Within vdW-DF3-opt2, a (11-20)-oriented ScIn2AlN4 surface (space group R3m) (4.7 Å film) (remark: doubtful: it includes the strain energy of another functional's geometry) is found to have a surface energy of 2.26 J m⁻².
Within r2SCAN+SOC, the (110) facet of platinum digermanide (PtGe2) (space group Pnnm) (4.2 Å film) (remark: doubtful: it includes the strain energy of another functional's geometry) is found to have a surface energy of 1.04 J m⁻².
Within OFR2, a (001)-oriented Au6In3Sb2 surface (space group P21/c) (9.8 Å film) (remark: doubtful: the cells may differ in a second way, such as a distortion that only some of them made, so their differences needn't come from the stated change) is found to have an average DOS within approximately ±0.2 eV of the Fermi level of 0.375 states/eV per atom.
Within optB88-vdW, a (110)-oriented Ba4PtAg2 surface (space group C2/m) (9.0 Å film) is found to have a vacuum work function of 2.58 eV.
Within LDA, a (110)-oriented Ba5Ca surface (space group Amm2) (9.1 Å film) is found to have an average DOS within approximately ±0.2 eV of the Fermi level of 1.135 states/eV per atom.
Within PBEsol, Ir4Bi3AsS4 (space group R3) is found to have a bulk modulus B0 of 152 GPa.
Within r2SCAN, In7P2As4Sb (space group Cm) is found to have an a of 7.486 Å, a lattice parameter b of 4.318 Å and a lattice parameter c of 24.92 Å.
The (110) surface of MgHfZn2 (space group Fm-3m) (4.6 Å film) was studied in PBEsol, where its vacuum work function equals 3.86 eV.